r2SCAN+rVV10 gives a (150) slab of lanthanum monogermanide (space group No. 63) an E$_{surf}$ of 1.13 J/m².

DFT (r2SCAN) gives a (101) slab of CaLa$_{3}$O$_{4}$Se$_{3}$ (space group No. 38) an E$_{surf}$ of 0.64 J/m².

DFT (r2SCAN) gives a (100) slab of antiperovskite Tm$_{3}$InN an E$_{surf}$ of 1.26 J/m².

DFT (r2SCAN) gives a (001) slab of Zn$_{2}$SnS$_{4}$ (space group No. 82) an E$_{surf}$ of 0.56 J/m².

DFT (r2SCAN) predicts that a (100) slab of Ag$_{5}$Au$_{4}$Zn$_{2}$ (space group No. 10) has an E$_{surf}$ of 0.82 J/m².

RPBE gives a (100) slab of PtBiSb (space group No. 198) an E$_{surf}$ of 0.43 J/m².

r2SCAN+rVV10 predicts that a (104) slab of La$_{3}$CoSn$_{7}$ (space group No. 38) (treated as non-magnetic) has an E$_{surf}$ of 1.01 J/m².

DFT (r2SCAN) gives a (103) slab of CdIn$_{2}$SnP$_{4}$ (space group No. 121) an E$_{surf}$ of 0.75 J/m².

DFT (r2SCAN) predicts that a (100) slab of Lu$_{7}$Bi$_{8}$ZrO$_{32}$ (space group No. 23) has an E$_{surf}$ of 1.05 J/m².

DFT (r2SCAN) predicts that a (10$\bar{1}$2) slab of Y$_{9}$Ga$_{5}$S$_{21}$ (space group No. 173) (remark: perhaps lowered by a distortion) has an E$_{surf}$ of 0.67 J/m².

r2SCAN+rVV10 gives the (100) surface of RbSH (space group I4/m) an E$_{surf}$ of 0.37 J/m².

r2SCAN+rVV10 gives a (132) slab of YRu$_{2}$CP (space group No. 63) an E$_{surf}$ of 2.25 J/m².